Simulation summary

| Crystal | Space group | System | Theory | Remark | Result |
|---|---|---|---|---|---|
| beta-Si3N4 | P63/m | P on Si's site next to interstitial H, net spin 1 μB at charge -1 and 0 μB at charge -2 | HSE06 | it has rearranged away from the named sites; one charge is never the lowest (negative U) | offset ΔQ of the potential energy curve minima for charge states -1 and -2 2.11 amu^½ Å; largest atomic displacement between the -1 and -2 charge states 0.26 Å |
| baddeleyite-type HfO2 | - | Ru on the Hf site, μ_tot(q = +1) = 3 μB, μ_tot(q = 0) = 2 μB | r2SCAN | - | offset ΔQ of the potential energy curve minima for charge states +1 and 0 1.54 amu^½ Å; largest atomic displacement between the +1 and 0 charge states 0.13 Å |